Computed values

Calculations on a defect pair of carbon substituting for oxygen and yttrium substituting for aluminum in α-aluminum oxide (charge 0, spin 1, about C1 symmetry, nucleus: Al with 5 O at 1.86 to 1.99 Å and 1 C at 1.96 Å, 1.96 Å from the atom with the most spin) with DFT-HSE06 (remark: the isotropic part lacks core polarization) yield a ²⁷Al principal hyperfine constant A_ii (smallest in magnitude) of 14.2 MHz, an aluminum-27 A-tensor principal value ranked second by magnitude of 15.2 MHz and a principal ²⁷Al hyperfine coupling of largest magnitude of 28.9 MHz.